| Compound | Symmetry | Case | Theory | Remark | Result |
|---|---|---|---|---|---|
| clean (111) surface of copper | - | C atom (bonded to H and 2 C, and to Cu of the surface; one of 2 alike) of intact adsorbed MgCp2, surface concentration Γ = 1.14 nm⁻² | PBEsol ΔSCF on r²SCAN+rVV10 geometries | its lab check passed, but had no case like this; partly dissociated, with a bond stretched by over 18%; at best metastable, as a reacted form is lower | BE(C 1s) relative to the Fermi edge with single-line experimental calibration 283.83 eV |
| one hydrogen atom introduced into the amorphous Cu50Zr50 structure | - | not ZPE-corrected, lowest-energy site of one cell, surrounding Zr atoms at 2.03, 2.06, 2.08 and 2.09 Å | PBEsol on rescaled r²SCAN geometries | the same calculation in r2SCAN missed its lab check on diffusion barriers; a learned potential made the glass | solution energy per atom at the most stable site relative to H2 gas -0.94 eV |
| a single Ni adatom on monolayer MoSe2 | - | unreacted with the surface | HSE06+D3(BJ)//r²SCAN+rVV10 | the same calculation in r2SCAN+rVV10 missed its lab check | E_bind vs. free atom (> 0 if bound) 2.12 eV |
| a-InGaZnO (In:Ga:Zn = 3:1:1) | - | Zn atom (bonded to 5 O; to 4 O without the defect; 2.73 Å from the defect) at interstitial H (charge +1; as a hydroxyl; nearest metals Zn at 2.5 Å, In at 2.7 Å, Zn at 2.7 Å, In at 2.8 Å and Zn at 2.8 Å) | r²SCAN | such values missed their lab check; a learned potential made the glass | C_Q(⁶⁷Zn) 7.2 MHz; electric-field-gradient (EFG) asymmetry η 0.71 |
| diamond cubic Si | Fd-3m | As migration by the interstitial mechanism, path: the lowest for long-range travel, charge -1 | r²SCAN | a rival form or path lies close; it may have changed its form; this method missed its lab check | lowest migration barrier over all orientations under -2% biaxial strain in the (001) plane 0.238 eV |
| gas-phase reaction BMe3(NH2Me) → BMe3 + MeNH2 | - | - | PBE0-D3(BJ) | - | d_reactant(B-N), leaving ligand 1.669 Å; total Wiberg-Mayer bond order to the dissociating ligand 0.67; reciprocal of the compliance constant of the bond that breaks 149 N/m; Bader fragment charge of the leaving ligand before dissociation 0.08 e; D_e (frozen fragment geometries) 166 kJ mol⁻¹ |
| GaN | - | iron at the gallium position neighboring a hydrogen interstitial, charge 0, spin 2, about Cs symmetry, nucleus: Ga with 4 N at 1.93 to 1.96 Å, 2.75 Å from the atom with the most spin, mean of 2 alike | PBEsol on HSE06 geometries | the isotropic part lacks core polarization | Fermi contact term for ⁶⁹Ga 6.45 MHz; ⁶⁹Ga anisotropic hyperfine parameter b (A∥ = a + 2b) 1.08 MHz |
| a-SiO2 (4.1 OH/nm²) | - | RuO4 adsorbed on a full inhibitor layer of butyltrihydroxysilane (bound by Si(nBu)(OH)3 + H* → SiC4H11O2* + H2O; 2.8 per nm²), lateral cell area: 1.45 nm² | optB88-vdW//r²SCAN+rVV10 | not checked against measurements; one patch of a glass that a learned potential made; the slab has a lower form | energy change on adsorption of the intact molecule (negative if bound) -0.51 eV |
| interstitial H near the interface of SiO2 on Si(001) under 1.5% biaxial compression | - | bonded to 2 Si (charge +1) or 1 Si (charge -1), 8.3 Å into Si from interface 1 | HSE06 | one site in one model; a metastable level; this method missed its lab check | trap energy E_T − E_V for the 0/-1 transition, with respect to the a-SiO2 valence band 4.06 eV; separation between the amorphous SiO2 conduction-band edge and the 0/-1 trap level, E_C − E_t 3.41 eV |
| hafnon (HfSiO4) | - | missing silicon atom, μ_tot(q = -2) = 2 μB, μ_tot(q = -3) = 1 μB | HISS | one charge is never the lowest (negative U); the spin is unsure; such values missed their lab check | emission FWHM at 0 K for electron capture in charge state -2 0.58 eV; full width at half maximum of the emission band at 0 K for hole capture at charge -3 0.57 eV |
| CH3CH* + O* → CH3C* + OH* on Ru(10-11) | - | - | r²SCAN+rVV10//rev-vdW-DF2 | not checked against measurements | surface reaction energy ΔE, each adsorbate in its own cell -0.42 eV |
| the reaction Ti(CH3)(NH)Cl3* → Ti(NH)Cl3* + CH3* on N/Ti-terminated TiN(100) | - | - | harmonic transition-state theory on RPBE//rev-vdW-DF2 | - | log10 of the forward rate constant in s⁻¹ at 200 °C 1.2; log10 of the forward rate constant in s⁻¹ at 300 °C 3.1; log10 of the forward rate constant in s⁻¹ at 400 °C 4.5; base-10 logarithm of the per-site reverse rate constant in s⁻¹ at 300 °C and unit coverages -0.9 |
| Ti(CH3)Cl3(ads) + AlI2(ads) → Ti(CH3)Cl2(ads) + AlClI2(ads) on Al-terminated γ-TiAl(110) | - | - | RPBE//rev-vdW-DF2 | this method puts whole depositions too far uphill; may include the slab's own magnetism | surface reaction energy ΔE, each adsorbate in its own cell 0.30 eV |
| B1-phase AlN with Y occupying 50% of cation sites | - | no applied stress, one SQS realization with cell contents Al24Y24N48 | HSE06 on r²SCAN+rVV10 geometries | this method missed its lab check | computed band gap E_g (counting any defect levels) 2.41 eV |
| gaseous BiCl2 | - | - | ωB97M-V//PBE0-D3(BJ) | - | ground-state spin multiplicity 2 |
| the reaction Co(CO)2* → Co(CO)* + CO* on Co(0001) | - | - | r²SCAN+rVV10//rev-vdW-DF2 | the same calculation in rev-vdW-DF2 missed its lab check | energy barrier for the surface reaction from the adsorbed initial state 0.21 eV |
| CH2N/RuSi(110) (CsCl-type, Ru/Si-terminated) | - | - | rev-vdW-DF2 | this method missed its lab check | formation energy referenced to gas-phase CH4, NH3 and H2 1.03 eV |
| gas-phase reaction B(nPr)3 → B(nPr)2 + nPr | - | - | a collision-limit estimate on PBE0-D3(BJ) | not checked against measurements | maximum possible log10 k∞ at 200 °C, k∞ in s⁻¹ -23.3; maximum possible log10 k∞ at 300 °C, k∞ in s⁻¹ -15.6; maximum possible log10 k∞ at 400 °C, k∞ in s⁻¹ -10.2 |
| gaseous ScH3 | - | name: scandium trihydride | ωB97X-D3(BJ) | - | zero-point energy 0.381 eV |
| Zr–N bond cleavage in Zr(OH)3-NHZr(OH)3 (a cluster model of an oxidized zirconium nitride surface) by HCl in aqueous solution | - | route starting with metal binding of the new group, in 1 M pre-associated etchant with 3 extra explicit solvent waters | PBE0-D3(BJ)/SMD//B3LYP-D4 | this method missed its lab check; includes the metal's uptake of water; the metal may hold too few waters; forms with a further bridge, which can be much lower, were left out | relative Gibbs energy of the pre-reactive complex (25 °C, separated reactants as zero) -151.1 kJ mol⁻¹; Gibbs free energy of the first transition state (Zr-Cl bond formation) relative to the separated reactants at 25 °C -123.0 kJ mol⁻¹; intermediate free energy referenced to the free reactants (bond not yet broken, entering group other than water bonded to the metal, 25 °C) -155.4 kJ mol⁻¹; product-complex free energy at 25 °C, referenced to the free reactants -206.9 kJ mol⁻¹ |
| Si nitride Si-N scission by NH3 (Si(NHSiH3)2F-NHSiH3 cluster, aqueous phase) | - | plus 3 explicit H2O, etchant conc. 1 M, proceeding associatively | ωB97M-V/SMD//B3LYP-D4 | this method missed its lab check | electronic energy of the third intermediate (an adduct) with respect to the isolated reactants -30.9 kJ mol⁻¹; TS4 electronic energy relative to infinitely separated reactants (Si-N bond scission) -16.4 kJ mol⁻¹; ΔE_el(separated reactants → product complex) -75.0 kJ mol⁻¹ |
| gaseous ZnCl(hmds) | - | name: (bis(trimethylsilyl)amido)chlorozinc | ωB97M-V without VV10//ωB97X-D3(BJ) | not checked against measurements | average static electronic dipole polarizability 24.7 Å³ |
| interstitial O in amorphous In-Zn oxide (In:Zn = 1:2) | - | at a site where it rests at charge 0 as a peroxide ion, with O bonded to Zn at 1.97 Å, Zn at 2.08 Å, and O bonded to In at 2.13 Å, In at 2.23 Å, Zn at 2.42 Å | HSE06 (relaxed in HSE06) | a learned potential made the glass; not checked against measurements, and a related check on crystals missed; one site in one model | effective Hubbard correlation energy U of the defect -0.40 eV |
| solid Ti(C13H14Si)(NMe2)2 (C13H14Si has SMILES c1c[cH-]c([Si]2(c3cc[cH-]c3)CCC2)c1) | - | molecular crystal, space group P-1, 2 formula units per primitive cell, hypothetical packing copied from the Zr analogue | rev-vdW-DF2 | - | d_avg(Ti–N) 1.984 Å; d_avg(Ti–C) 2.479 Å; shortest C···H contact between neighbouring molecules 2.64 Å; minimum intermolecular H–H distance 2.18 Å; minimum intermolecular C–C distance 3.42 Å |
| H in-diffusion at Ni/Si-terminated NiSi(111) | - | axes b < a < c, the most weakly bound atom of an adsorbed layer of 10.4 H atoms/nm² (8 per cell), with the others left on the surface, from its most stable site on the surface to that up to 2.15 Å deep, no tunneling | BEEF-vdW + harmonic transition-state theory on rescaled rev-vdW-DF2 geometries and vibrations | not checked against measurements; metastable, as a structure with two adatoms bonded lies lower | log₁₀(k/s⁻¹) at 200 °C 7.4; log₁₀(k/s⁻¹) at 300 °C 8.4; log₁₀(k/s⁻¹) at 400 °C 9.1 |
| initially bare amorphous InGaZnO4 surface at an adsorbed HCl coverage of 12.0 nm⁻² | - | removal of one surface atom as GaCl3(g), lateral cell area of 1.16 nm² | HSE06//r²SCAN+rVV10 | not checked against measurements; a rebuilt layer, which a real surface needn't reach; an upper bound; one patch of a glass that a learned potential made | energy of removal at the most favourable site found, using surface ligands where any are needed 2.83 eV |
| aqueous Al(OH)F(H2O)-OAl(OH)2(H2O) + HF reaction (Al–O cleavage, Al2O3 cluster model) | - | explicit solvation by 3 further H2O, 1 mol dm⁻³ etchant, mechanism in which the metal first coordinates the new ligand | PBE0-D3(BJ)/SMD//B3LYP-D4 | this method missed its lab check; the metal has fewer neighbors than in many solids, so may react far more easily than its film; the metal may hold too few waters; ωB97M-V's barriers on metals are below measured ones; forms with a further bridge, which can be much lower, were left out | activation free energy at 25 °C (largest rise from the reactants or any earlier minimum) 55.2 kJ mol⁻¹; log10(k_Eyring/s⁻¹) per bond at 25 °C with 1 mol/L etchant 3.1 |
| wurtzite BeO | - | zinc interstitial | r²SCAN | the spin is unsure; a lower state may be missing | no. of unpaired electrons for defect charge 0 0.0; no. of unpaired electrons for defect charge -2 0.0; no. of unpaired electrons for defect charge -3 1; no. of unpaired electrons for defect charge -4 0.0; Zn site-projected magnetic moment inside the PAW augmentation sphere, defect charge -3 0.06 Bohr magnetons |
| monoclinic HfO2 | P2_1/c | gold at the hafnium position, μ_tot(q = -1) = 0 μB, μ_tot(q = -2) = 1 μB | DD-r²SCAN | the host also self-traps holes; such values missed their lab check | classical (Franck-Condon) emission energy for radiative hole capture at charge -2 2.35 eV; vertical optical ionization energy, hole to the valence band, initial charge state -1 5.17 eV |
| P21/c monoclinic phase of ZrO2 with Sc dopants at 6.25% of cation sites and charge-neutralizing O vacancies at 1.56% of sites | - | -2% biaxial strain relative to the polar phase's (001) plane, lowest-energy orientation for this phase, one Zr30Sc2O63 SQS cell | LDA | not checked against measurements | mean static dielectric constant at fixed strain 18.2; out-of-plane static dielectric constant (constant strain, long axis parallel to the film normal, twofold axis perpendicular to it) 15.7; direction-averaged optical permittivity 5.27; smallest eigenvalue of the static ε_r tensor at zero strain change 15.6; intermediate principal static dielectric constant at constant strain 19.0; maximum principal static dielectric constant, strain-clamped 20.0 |
| zircon-type ZrSiO4 | - | copper interstitial | HSE06 | - | nearest-neighbor Cu-O distance (charge state +3) 1.89 Å; nearest-neighbor Cu-O distance (charge state +2) 1.85 Å; nearest-neighbor Cu-O distance (charge state +1) 1.95 Å; nearest-neighbor Cu-O distance (charge state -1) 2.09 Å |
| HF-induced Si–H bond breaking in the SiGe model cluster SiH2(GeH3)–H in water | - | plus 3 explicit H2O, etchant conc. 1 M, proceeding associatively | r²SCAN-D4/SMD//B3LYP-D4 | this method missed its lab check; in ωB97M-V/SMD it lies below a neighboring minimum, so is no barrier from that side | relative Gibbs free energy of TS1 (Si-F bond forming and 2 H transfers, 25 °C, separated reactants set to zero) 65.4 kJ mol⁻¹ |